When Co<sub>4</sub>RhPd (F-43m, No. 216) is calculated with r2SCAN, the bulk modulus K is 209 GPa.